1. IrCuBi2O8 [Cmmm, #65]: DFT (r2SCAN) stiffness coefficient c11 321 GPa, stiffness coefficient c12 7.8 GPa, stiffness coefficient c13 157 GPa, stiffness coefficient c22 271 GPa, stiffness coefficient c23 65.7 GPa, stiffness coefficient c33 295 GPa
2. Co2CaSiB [I4mm, #107]: DFT (r2SCAN) stiffness coefficient c11 240 GPa, stiffness coefficient c12 75.8 GPa, stiffness coefficient c13 51.2 GPa, stiffness coefficient c33 76.8 GPa, stiffness coefficient c44 77.1 GPa, stiffness coefficient c66 120 GPa
3. Ni2Co3 [R-3m, #166]: DFT (r2SCAN) reflectivity (450 nm) 63 %, reflectivity (550 nm) 63 %, reflectivity (633 nm) 67 %, reflectivity (650 nm) 68 %
4. SrAgCsBr4 [P2_1/m, #11]: r²SCAN+rVV10 effective mass of holes in the b direction 0.57 m0, hole eff. mass (3° from bc-plane normal) 8.0 m0, valence-band hole effective mass at an angle of 3° to c 24 m0
5. RuLa3Si2 [Pnma, #62]: DFT (r2SCAN) ρλ along the worst axis 99.7 ×10⁻¹⁶ Ω m²
6. AlGaCu2Se4 [I-42m, #121]: r²SCAN with spin–orbit coupling valence-band spin splitting 0.00 meV, valence-band spin-splitting strength αv 0.07 eV Å, conduction-band spin splitting 0.00 meV, k-linear conduction-band spin-splitting coefficient 0.18 eV Å
7. SrPoB2O6 [R-3, #148]: r²SCAN shifted to the HSE06 gap with spin–orbit coupling direct absorption edge (α = 1 μm⁻¹) 3.92 eV, calculated onset–gap separation (E_onset − E_gap) 0.02 eV, direct absorption edge (α = 10 μm⁻¹) 3.95 eV, α_direct at λ = 589 nm 0.00 per μm, ideal solar cell efficiency η (thickness L = 0.5 μm, direct absorption) 0.1 %
8. Hf3Ga2Al2 [Immm]: DFT (r2SCAN) ε″ (interband, 0.5 eV) 40, ε″ (interband, 0.75 eV) 31, ε″ (interband, 1 eV) 27, ε″ (interband, 1.25 eV) 22, ε″ (interband, 1.5 eV) 22, ε″ (interband, 2 eV) 18
9. VSiF6 [R-3, #148]: r²SCAN+U m(V) 2.31 Bohr magnetons
10. CoMoTi2 [P4/mmm, #123]: DFT (r2SCAN) ρλ along the worst axis 29.3 ×10⁻¹⁶ Ω m²
11. CuNiY [Pmma, #51]: DFT (r2SCAN) free-carrier plasma frequency 4.03 eV, square root of the mean-square Fermi velocity 3.95 ×10⁵ m/s, product of resistivity and mean free path 13.6 ×10⁻¹⁶ Ω m², minimum plasma frequency 3.44 eV, plasma frequency along the direction where it is highest 4.52 eV, ρ × λ (best axis) 10.6 ×10⁻¹⁶ Ω m²
12. Au3NiLa4 [Pmm2, #25]: DFT (r2SCAN) reflectivity (450 nm) 48 %, reflectivity (550 nm) 56 %, reflectivity (633 nm) 60 %, reflectivity (650 nm) 61 %
13. EuCeN2 [R-3m, #166]: DFT (r2SCAN) ε″ (interband, 3 eV) 6.4, ε″ (interband, 5 eV) 3.0
14. Ra2PtCmO6 [Fm-3m, #225]: DFT (r2SCAN) unsigned on-site spin magnetic moment (Pt, w/ SOC) 0.13 Bohr magnetons, abs(ms) on Cm (SOC) 5.79 Bohr magnetons, total spin moment (SOC included) 5.94 μB per formula unit
15. SnAlAg6 [P4/mmm, #123]: DFT (r2SCAN) cell volume per atom 18 Å³ per atom
16. La3In2 [P4/mbm]: DFT (r2SCAN) mean Bader charge on lanthanum atoms 1.03 e, mean Bader charge on indium atoms -1.54 e